With r²SCAN+D3(BJ)-ATM, we obtain for AgSbS₁₆F₆ [C2/c] (remark: doubtful) a mean electron effective mass of 2.27 m_e.
Calculations on YPd₂Ge₂ [I4/mmm] with DFT-LDA yield a density of states within about 0.2 eV of the Fermi level of 0.521 states/eV per atom.
Calculations on 1T-palladium diselenide with vdW-DF2 yield a bulk modulus of 47 GPa.
With SevenNet-0+D3(BJ) (machine-learned potential), we obtain for C₂₂H₁₅I₂O₆P [P1] a lowest optical phonon at the zone centre (negative if imaginary) of 24.25 cm⁻¹.
Calculations on NaAg₂YCl₆ [R3] with DFT-LDA yield a mean electron effective mass of 0.39 m_e.
Calculations on Sr4Hg5La [P4/mmm] with SOGGA yield a volume of 29.5 Å³/atom.
With PET-OMAD-S (machine-learned potential), we obtain for ordered In₀.₅Ga₀.₂₅Al₀.₂₅Sb [P3m1] a bulk modulus of 44 GPa.
Calculations on Pt16ZrBi [C2/m] with r2SCAN meta-GGA yield a volume of 16.0 Å³/atom.